Nb2MoSb2AsTe4 in I-42m, (1 1 0) slab by r2SCAN+rVV10 (remark: may be polar) -> surface energy σ 1.1 J/m2
vanadium monoxide in Pmmn, (1 2 0) slab by r2SCAN -> surface energy σ 2.0 J/m2
Na2VTe2 in R-3m, (0001) surface by r2SCAN+rVV10 -> surface energy σ 0.3 J/m2
Cu3In7 in Im-3m, (211) surface by r2SCAN -> surface energy σ 0.6 J/m2
TiGe2O6 in Pnnm, (3 1 0) slab by r2SCAN -> surface energy σ 1.0 J/m2
CsLiZn2Te3 in P42/mmc, (1 1 1) slab by r2SCAN+rVV10 -> surface energy σ 0.3 J/m2
(O2)NbF6 in Immm, (1 0 1) slab by r2SCAN+rVV10 (remark: perhaps lowered by a distortion) -> surface energy σ 0.1 J/m2
Tc2Os3C in P-6m2, (10-11) surface by r2SCAN -> surface energy σ 3.7 J/m2